DFT results

tetragonal Y₂Pd₄Ga₃Ge (#115), neutral missing Pd atom (site 3 of 3), 30-atom host supercell, chemical potentials taken from the elemental phases
functional: PBEsol
formation enthalpy: 1.5 eV

Ba2NiP (R3m), (11-20) surface, 6.1 Å film
functional: HSE06
work function Φ: 2.0 eV

trigonal BaSrPt₂Ga₂ (#164), substitutional Rb on the Ba site, 1/4 substitution
functional: r²SCAN+SOC
mean density of states in a window of roughly ±0.4 eV centred on EF: 0.594 states/eV per atom

rutile vanadium(IV) oxide, substitutional Y on the vanadium site, 1/8 substitution
functional: HSE06
mean density of states in a window of roughly ±0.4 eV centred on EF: 0.062 states/eV per atom
spin polarisation of the electronic states near the Fermi level: 100 %
net spin magnetic moment per cell: 6 Bohr magnetons
maximum local spin moment: 0.924 Bohr magnetons

triclinic TlInAs₂P₄Se₁₂ (#1)
functional: HSE06
average volume per atom: 29 Å³/atom

corundum-type dititanium trioxide (#167)
functional: r²SCAN
mean density of states in a window of roughly ±0.4 eV centred on EF: 0.544 states/eV per atom

CaBe2Ge2-type CeNi₂As₂, (100) surface, 6.3 Å thick
functional: HSE06
computed band-gap energy: 0.0 eV

cubic perovskite BaNbO3 (Pm-3m)
functional: optB88-vdW
remark: doubtful
mean density of states in a window of roughly ±0.4 eV centred on EF: 0.295 states/eV per atom

rhombohedral Hf₂Ti₂C₃N (#166), (11-20) surface, 4.7 Å thick
functional: HSE06
remark: doubtful: it includes the strain energy of another functional's geometry
surface formation energy: 3.7 J/m²

Zr2Ti2C3N (R-3m), (11-20) surface, 7.9 Å film
functional: vdW-DF3-opt1
mean density of states in a window of roughly ±0.2 eV centred on EF: 0.305 states/eV per atom

monoclinic GdBiS₃ (#8)
functional: rMS-RPBEl
maximum local spin moment: 6.813 Bohr magnetons

orthorhombic Fe₂CoSn₃ (#65)
functional: PBEsol+DMFT
long-time d-shell moment in the paramagnet (maximum over sites): 1.582 Bohr magnetons
maximum instantaneous local moment of a d shell: 2.195 Bohr magnetons

cubic potassium metatantalate
functional: r²SCAN
lattice parameter a: 3.996 Å
lab value: a = 3.99 Å (cubic perovskite, 298 K)

trigonal WTi₂C₂Si (#156), neutral H in an interstitial position, 48-atom host supercell, chemical potentials taken from the elemental phases
functional: r²SCAN
formation enthalpy: 0.6 eV

tetragonal VW₈ (#139)
functional: HSEsol
computed band-gap energy: 0.0 eV

orthorhombic IrAsTe (#29), (010) surface, 12.3 Å thick
functional: rev-vdW-DF2
EA: 4.7 eV

tetragonal La₃Ti₂N₆ (#139), (101) surface, 3.9 Å thick
functional: HISS
remark: doubtful: it includes the strain energy of another functional's geometry
surface formation energy: 1.2 J/m²

tetragonal PdAuAgIn (#119), (100) surface, 6.2 Å thick
functional: r²SCAN+SOC
remark: doubtful: it includes the strain energy of another functional's geometry
surface formation energy: 1.0 J/m²

hexagonal BaAu₄In₆ (#187)
functional: optB88-vdW
remark: doubtful
mean density of states in a window of roughly ±0.4 eV centred on EF: 0.383 states/eV per atom

Ca2Zn3Ga4Al (P-4m2), neutral Zn interstitial, 30-atom cell
functional: PBEsol
mean density of states in a window of roughly ±0.4 eV centred on EF: 0.258 states/eV per atom

Ag2SiSTe2 (Cmc21)
functional: B3LYP
computed band-gap energy: 1.7 eV

tetragonal PuOI (#129), 2D sheet, 2L
functional: HSE12s
maximum local spin moment: 4.966 Bohr magnetons

hexagonal Mn₃Ga (#194), (10-10) surface, 13.2 Å thick
functional: HSE06
remark: not the ground state
computed band-gap energy: 0.0 eV
lab value: bulk Mn3Ga (tetragonal DO22, I4/mmm): band gap 0 eV (a metal, no gap)

tetragonal Mg₃VRh₄ (#123)
functional: SCAN+rVV10
net magnetic moment μ: 0.0 μB/atom